Q: What does r2SCAN meta-GGA give for the (110) surface of ScHfCu in I4mm (6.7 Å film)?
A: The density of states within about 0.2 eV of the Fermi energy is 1.082 states/eV per atom.

Q: What does r²SCAN+rVV10 give for ReBaF6 in R-3m, rhombohedral?
A: The highest spin moment of any atom is 1.761 Bohr magnetons.

Task: estimate the r2SCAN meta-GGA result for iron at the copper position (Fe_Cu) (site 2 of 3) in AlCu4Ca2Ge3 in C222, orthorhombic (1 out of 12).
Answer: density of states within about 0.4 eV of the Fermi energy 0.383 states/eV per atom, spin polarization near E_F -2.58 % and highest spin moment of any atom 2.732 Bohr magnetons

Task: estimate the r²SCAN+D3(BJ)-ATM result for a neutral sodium-site vacancy (v_Na) (site 2 of 3) in VNa3Br6 in C2, monoclinic (cell size N_atoms = 30).
Answer: net spin magnetization integrated over the cell 5 Bohr magnetons and highest spin moment of any atom 1.707 Bohr magnetons